Computed values

crystal & symmetry & case & functional & result \\
\hline
tetragonal NiCu2Zn & P4/mmm & - & r2SCAN & r²SCAN fraction of the positive part of CTE(300 K) compensated by modes with γi < 0 0.00 %; mean linear thermal expansion coefficient at 300 K within the full quasi-harmonic approximation (r2SCAN) 15.1 ×10⁻⁶ K⁻¹; mean linear CTE mismatch with 21 × 10⁻⁶/K at 300 K (r2SCAN) 7.1 ×10⁻⁶ K⁻¹ \\
orthorhombic Mn2FeGa & Imm2 & - & r2SCAN & formation energy from the elements -0.12 eV per atom \\
tetragonal Sc2RhGa & P4/mmm & - & r2SCAN & spin polarization of the current (negative for minority spin) 0.00 %; smallest principal plasma frequency 4.57 eV; maximum plasma frequency over all directions 4.79 eV; resistivity × mean free path (ρλ) 12.8 10⁻¹⁶ Ω m²; ρλ figure of merit along the optimum axis 12.7 10⁻¹⁶ Ω m²; ρ × λ (worst-case axis) 12.9 10⁻¹⁶ Ω m² \\
orthorhombic LuInO3 & Ibca & temperature: 300 & Boltzmann equation in the hybrid HSE06 & average lattice thermal conductivity at 300 K from the Boltzmann transport equation (HSE06) 9.49 W m-1 K-1; smallest principal value of the HSE06 BTE lattice thermal conductivity tensor at 300 K 8.83 W m-1 K-1; lattice thermal conductivity anisotropy ratio κ_max/κ_min at 300 K (BTE, HSE06) 1.14; average fractional linewidth Γ/ω at T = 300 K from the HSE06 phonon BTE 1.95 %; relative coherence contribution to the lattice thermal conductivity at 300 K (BTE, HSE06) 7.08 % \\